First-principles data

Crystal, Case, Functional, Remark, ΔETS relative to the clean surface (gas-phase reference for both) [eV]
the reaction Ir(MeCp)(cod)* → Ir(cyclo[C(CH2)CHCHCHCH])(cod)* + H* on Ir(211) precovered with 5.5 H per nm², "1.82 nm² cell, cod: 1,5-cyclooctadiene", RPBE//rev-vdW-DF2, "the barrier may be far too high, as the path may not begin at the reactant's lowest pose; it binds differently on the clean surface", 1.81